defect chalcopyrite HgGa2Te4 (I-4) / the Wannier-Mott model (on r²SCAN's masses and permittivity) / exciton radius in the hydrogenic Wannier-Mott model: 68.1 angstrom / exciton binding energy in the hydrogenic Wannier model: 0.011 eV
NaLuHg2O4 (C2/c) / r²SCAN / cell volume per atom: 16 Å³/atom
Pt3Sn2Te2 (P-3m1, no. 164) / r²SCAN+rVV10, for the best-conducting or the mean polarisation / E_pl of the lowest plasmon mode (best-conducting or average polarization): 17.13 eV
Sr2MgMoO6 (I4/m) / DD-r²SCANH with spin-orbit coupling / difference between the lowest direct and fundamental band gaps (E_dir − E_g) in DD-r2SCANH: 0.02 eV
NaBa2LuF8 (Cm, no. 8) / r²SCAN / crystallographic density D_x: 4.95 g cm⁻³ / cohesion energy: 5.35 eV/atom
K2PtH5 (P4/mmm) / r²SCAN+rVV10 / crystallographic density D_x: 3.78 g cm⁻³ / E_hull (compound itself excluded from the hull): 45 meV/atom / cohesion energy: 2.89 eV/atom / total density of states (TDOS) at E_F: 0.10 per eV per atom
NaBiP2S6 (Pc, no. 7) / r²SCAN+rVV10 / total magnetic moment per atom: 0.0 μB/atom
Li4BaZn (P-3m1, no. 164) / r²SCAN / cell volume per atom: 26 Å³/atom
NdRu2B2 (Fddd, no. 70) / PBEsol, at 300 K with vibrations / atomic volume at 300 K with phonon contributions (PBEsol): 14.62 Å³/atom
NaNbO3 (sodium niobate) (R3m, no. 160) / r²SCAN (remark: without LO-TO splitting) / top zone-centre optical mode: 638 cm⁻¹
Hf2CS MAX phase (P63/mmc) / r²SCAN / formation energy per atom: -1.5 eV/atom
ThZr(CN2)N2 (Pm, no. 6) / HSE / computed minimum direct band gap: 3.74 eV
Ba2Mn2Sb2O (P63/mmc) / r²SCAN+rVV10 / average electron effective mass: 0.50 m_0
ThAu3 (P63/mmc, no. 194) / phonons alone in r²SCAN, at 300 K / electronic mean free path ℓ at T = 300 K calculated with r²SCAN: 3.8 nm
Li3Sn (Fm-3m, no. 225) / r²SCAN / total magnetic moment per atom: 0.0 μB/atom
Sr4Al6O11Te (Cm) / an independent-particle absorption spectrum (r²SCAN, shifted to HSE06's gap) / refractive-index anisotropy at 589 nm: 0.025 / index of refraction at 589 nm: 1.84 / computed absorption onset offset E_onset − E_g: 0.36 eV